Computed values

rev-vdW-DF2 gives the reaction Ni(CH2CHCH2)(Cp)* → Ni(CH2CHCH)(Cp)* + H* on Ni/Si-terminated NiSi(010) (axes b < a < c) (remark: this method puts whole depositions too far uphill; an adsorbate's ring lies on the surface, and has nearly left its metal) a reaction energy at infinite separation of the adsorbed species of -0.61 eV. rev-vdW-DF2 predicts that cleavage of AlH(CH3)2* into Al(CH3)2* and H* on NiAl(110) with Al/Ni termination and 2.4 preadsorbed Cp per nm² (in-plane cell area 1.64 nm²) (remark: this method puts whole depositions too far uphill; the layer rearranges into a higher form than its reference, and a lower one may exist; the search may have missed a lower arrangement of the layer) has a reaction energy at infinite separation of the adsorbed species of -0.08 eV. RPBE//rev-vdW-DF2 gives CH3NC(CH3)NCH2* → CH3NC(CH3)NCH* + H* on Cu(111) (remark: not checked against measurements) a reaction energy at infinite separation of the adsorbed species of 0.58 eV. HSE06-D3(BJ)//r2SCAN+rVV10 gives the reaction O-H* + O-SiMe2Cl* → (O)2SiMe2* + HCl (later ligand exchange; following O-H* + SiMe2Cl2 → O-SiMe2Cl* + HCl; the grafted Si is bonded to one O of the surface) on non-crystalline SiO2 with 4.1 surface OH per nm² (A = 1.45 nm² per surface cell) (remark: not checked against measurements; one patch of a glass that a learned potential made) an overall reaction energy, products separated of 0.64 eV, a reaction energy to the adsorbed products, before desorption of 0.32 eV and an E_des of the gaseous product of 0.33 eV. rev-vdW-DF2 gives the reaction SiBr3CH3* → SiBr3* + CH3* on Si-terminated ZrSi2(021) (axes c < a < b) (remark: not checked against measurements) a reaction energy at infinite separation of the adsorbed species of -1.18 eV. rev-vdW-DF2 gives the decomposition of surface-bound CH3CH2I to surface-bound CH3CHI and H on Mo(110) with 10.7 coadsorbed F atoms per nm² (in-plane cell area 1.12 nm²) (remark: not checked against measurements; the layer rearranges into a higher form than its reference, and a lower one may exist; an adsorbed state may be short-lived; the layer has a lower arrangement that the search missed) a reaction energy at infinite separation of the adsorbed species of 0.10 eV. optB88-vdW//rev-vdW-DF2 gives CH4(ad) → CH3(ad) + H(ad) on Al/Co-terminated CoAl(110) precovered with Al(CH3) at 6.6 × 10¹⁴ cm⁻² (in-plane cell area 0.91 nm²) (remark: not checked against measurements; the layer rearranges into a higher form than its reference, and a lower one may exist) a reaction energy at infinite separation of the adsorbed species of 0.88 eV. r2SCAN+rVV10//rev-vdW-DF2 predicts that the reaction Ru(CH3C(O)CHC(CH2)O)(acac)* → Ru(acac)* + CH3C(O)CHC(CH2)O* on Al/Ru-terminated RuAl(110) (acac: acetylacetonate) (remark: this method puts whole depositions too far uphill; the slab's lower magnetic state isn't used) has a reaction energy at infinite separation of the adsorbed species of -0.28 eV. RPBE//rev-vdW-DF2 predicts that the reaction Ru(dmpd)2* → Ru(dmpd)* + dmpd* on Ru(10-11) (dmpd: 2,4-dimethylpentadienyl) (remark: this method puts whole depositions too far uphill) has a reaction energy at infinite separation of the adsorbed species of -2.94 eV. optB88-vdW//rev-vdW-DF2 predicts that the formation of adsorbed Cp and H from adsorbed cyclopentadiene on the Ni2Al3(10-11) slab terminated by aluminum (remark: not checked against measurements) has a reaction energy at infinite separation of the adsorbed species of -0.19 eV. r2SCAN+rVV10//rev-vdW-DF2 gives CH3CCHC* → CH2CCHC* + H* on Al/Cu-terminated θ-CuAl2(101) (remark: not checked against measurements) a reaction energy at infinite separation of the adsorbed species of 0.53 eV. r2SCAN+rVV10//rev-vdW-DF2 predicts that the elementary step CHCHCCHCH* + * → CHCHCCH* + CH* on Ir(100) (remark: not checked against measurements) has a reaction energy at infinite separation of the adsorbed species of -0.16 eV. RPBE//rev-vdW-DF2 gives the surface dissociation step CH3CH(CH3)NH* + * → CH3CH(CH3)N* + H* on Co/Si-terminated CoSi2(110) (remark: not checked against measurements) a reaction energy at infinite separation of the adsorbed species of 0.15 eV. rev-vdW-DF2 gives the reaction SiFI* → SiF* + I* on Si-terminated HfSi(210) (axes b < c < a) (remark: not checked against measurements) a reaction energy at infinite separation of the adsorbed species of -0.03 eV. HSE06-D3(BJ)//r2SCAN+rVV10 gives the etch step F2(g) → F (on the site's neighbour Si) + F (on the site's neighbour Si), with the surface's Si-Si and Si-Si parted (the first reaction of F2 near the C-Si back bond of (*Si)2(*SiH)CH; C in place of the reacting Si atom) on H-terminated Si(100)-(2×1) (one H per dimer atom) (simulation cell of 1.18 nm²) (remark: not checked against measurements) an E(product) − E(separated reactants) of -5.38 eV. RPBE//rev-vdW-DF2 gives the step with initial state cyclo[C(CH3)(O)CHCCCH]* and final state CH3C(O)CHCCCH* on Rh (100) (remark: not checked against measurements) a reaction energy at infinite separation of the adsorbed species of -0.68 eV.